DFT results

Q: What does OFR2 give for YIr2Zn3 [P6/mmm] (remark: doubtful: it includes the strain energy of another functional's geometry)?
A: The heat of formation is -0.44 eV per atom.

Q: What does OFR2 give for zinc-blende Si0.5Ge0.5 (+2% [001] uniaxial strain, lateral dimensions fixed)?
A: The hole effective mass (harmonic mean over directions) is 0.157 m0, the strain energy per atom is 3.176 meV per atom and the uniaxial stress (tension positive) is 2.765 GPa.